Computed values

- Mg1 O6 Sn2 Te1 [Fm-3m]: DFT-r2SCAN D_calc 6.443 g/cm^3, average nearest-neighbor distance ⟨dNN⟩ 2.107 Å, cell length a 7.939 Å, avg. NN distance at the Sn site (12 neighbors) 2.808 Å
- YScGaN3 [P3m1], on the lattice of YScInN3: GW (G0W0 from PBE) calculated lowest direct bandgap 2.681 eV
- NiAl5 [Immm], at 1.5 GPa: DFT-r2SCAN density of states within about 0.4 eV of the Fermi energy 0.378 states/eV per atom
- Ta-W compound TaW [Pm-3m]: DFT (LDA) V/N 16.2 Å3/atom